Within HSE06, the Y₄ZnC₂Bi (11-20) surface (P-6m2, #187) (d_slab = 5.4 Å) is found to have an average DOS within approximately ±0.2 eV of the Fermi level of 0.415 states/eV per atom. Zr4Se2Te3S3 (Cm) was studied in rVV10, where its average DOS within approximately ±0.4 eV of the Fermi level equals 0.185 states/eV per atom, its GH equals 18.27 GPa, its VRH Young's modulus equals 45.20 GPa, its frequency of the highest optical mode at Γ in the computed cell equals 289.5 cm-1, its alloy formation enthalpy from the Pm parent compounds Zr₂SeTe₃ and Zr₂SeS₃ equals 14.85 meV atom⁻¹ and its Poisson's ratio (Voigt–Reuss–Hill average) equals 0.237. Within PBEsol, a (010) slab of iron fluoride (FeF₂) (Pbcn, #60) (d_slab = 11.5 Å) (remark: not the ground state) is found to have an average DOS within approximately ±0.2 eV of the Fermi level of 0.324 states/eV per atom, a spin polarisation near the Fermi level of -100 % and a maximum site-projected spin moment of 3.546 Bohr magnetons. Within PBEsol, a Ni-for-Cu substitution (NiCu) (site 3 of 4) in Ag₂Cu₄Al intermetallic (R3m, #160) (dopant: Ni, 6.25%) is found to have an average DOS within approximately ±0.4 eV of the Fermi level of 0.316 states/eV per atom. A Ga-for-In substitution (GaIn) (site 1 of 2) in barium indium oxide (BaIn₂O₄) (P2₁/m, #11) (substitution level 1/8) was studied in r2SCAN, where its substitution energy E_sub equals -0.05 eV. Within r2SCAN+D4, N substituting for O (3-fold site) in InCu7O4 (C2/m) (8.33% N) is found to have a calculated widest band gap in the vicinity of the Fermi level of 0.296 eV and a calculated energy separation between the highest filled and lowest empty states of 0.000 eV. Y2FeAl6 (Fm-3m) was studied in PBEsol, where its E_form equals -0.45 eV atom⁻¹. Within r2SCAN, a (010) slab of Ba₄SrAu intermetallic (P2₁/m, #11) (d_slab = 16.7 Å) is found to have an electron work function of 2.31 eV. A neutral Mg vacancy (VMg) (site 5 of 7) in Mg₁₄GaSn intermetallic (Amm2, #38) (32-site supercell, all Δμ = 0 relative to the elemental phases) was studied in PBEsol, where its formation energy equals 0.74 eV. Within PBEsol, a Ti-for-W substitution (TiW) in TaW₂Mo₂ intermetallic (R-3m, #166) (substitution level 1/14) is found to have an average DOS within approximately ±0.4 eV of the Fermi level of 0.462 states/eV per atom. Within PBEsol, a Fe-for-Si substitution (FeSi) in Mg₂GeSiN₄ (Pmn2₁, #31) (substitution level 1/4) is found to have a calculated energy separation between the highest filled and lowest empty states of 0.127 eV. The (10-10) surface of LaAg2Sn (P63/mmc) (12.4 Å film) was studied in optB88-vdW (remark: doubtful: it includes the strain energy of another functional's geometry), where its surface energy σ equals 1.02 J m⁻².